First-principles data

At the rev-vdW-DF2 level, Ir(cyclo[CCHCHCHCH]) adsorbed on Al/Ir-terminated IrAl(110) precovered with 4.9 AlCl per nm² (in-plane cell area 1.02 nm²) (remark: the layer rearranges into a higher form than its reference, and a lower one may exist; an adsorbed state may be short-lived) shows a shortest bond from adsorbate Ir to surface Al of 2.58 Å, a shortest bond from adsorbate Ir to surface Ir of 2.86 Å, a shortest bond from adsorbate C to surface Ir of 2.06 Å, a longest Ir-C bond length within the adsorbate of 2.31 Å and a longest C-C bond length within the adsorbate of 1.46 Å.